MgO (space group Fm-3m), Pt on Mg's site, charge -1, spin 1/2, about D4h symmetry, nucleus: Mg with 6 O at 2.09 to 2.13 Å, 2.95 Å from the atom with the most spin, mean of 4 alike
functional: r2SCAN on HSE06 geometries
remark: the isotropic part lacks core polarization
²⁵Mg Fermi contact term a$_{iso}$: 0.64 MHz
²⁵Mg axial hyperfine parameter b (A∥ = a + 2b): -0.14 MHz

a-GaZnO (Ga:Zn = 2:1), Zn atom (bonded to 4 O; 3.97 Å from the defect) at interstitial H (charge -1; as H on metal; nearest metals Ga at 1.6 Å, Zn at 1.8 Å, Zn at 3.0 Å, Ga at 3.4 Å and Ga at 3.4 Å)
functional: HSE06 on r2SCAN geometries
remark: such values missed their lab check; a learned potential made the glass; usually not the lowest form at this charge
zinc-67 quadrupolar coupling C_Q: 18.4 MHz

Ir (iridium) (space group Fm$\bar{3}$m), (111) cleavage through a layer of interstitial F, 3.91 F atoms/nm² (1 per 4 primitive surface cells), charge-neutral supercell, cleaved between atomic layers 2.22 Å apart, F on the relaxed cleavage surface
functional: DFT (r2SCAN)
remark: r2SCAN probably overstates the clean faces' magnetism
Bader charge on F: -0.58 e
closest F-Ir contact: 1.945 Å
z(F) − z(topmost host atom): 1.95 Å

Ni$_{2}$Al$_{3}$ (space group P$\bar{3}$m1), freestanding 1.8 nm (10$\bar{1}$0) film, 16 atomic layers, Al-terminated on both sides, T = 300 K, transport along [1$\bar{2}$10]
functional: PBEsol on rescaled r2SCAN geometries
remark: not checked against measurements
width-normalised ballistic conductance for a chemical potential shift of -0.2 eV: 12.2 G₀/nm
width-normalised ballistic conductance for a chemical potential shift of -0.1 eV: 11.5 G₀/nm
width-normalised ballistic conductance for a chemical potential shift of +0.1 eV: 12.3 G₀/nm
width-normalised ballistic conductance for a chemical potential shift of +0.2 eV: 12.4 G₀/nm